According to rev-vdW-DF2, Ge4S2SeTe (Pm, monoclinic) has a shortest distance from Ge to its first shell of neighbours of 2.412 Å and a longest distance from Ge to its first shell of neighbours of 2.621 Å.
According to TPSS, Pb2HfTiO6 (Pmm2, orthorhombic) (remark: doubtful) has a mean electron effective mass of 1.14 electron masses.